Computed values

Task: estimate the r²SCAN result for PtCuPTe2 in Cmc2_1.
Answer: density of states within about 0.2 eV of the Fermi level 0.210 states/eV per atom, shear modulus (Hill average) 39.20 GPa, Young's modulus (Hill average) 103.7 GPa, Poisson's ratio (Hill average) 0.322, longitudinal speed of sound in a polycrystal 4.224 km/s and transverse speed of sound in a polycrystal 2.164 km/s

Q: What does SevenNet-l3i5 (machine-learned potential) give for In6NP4As in P3m1?
A: The bulk modulus is 62 GPa.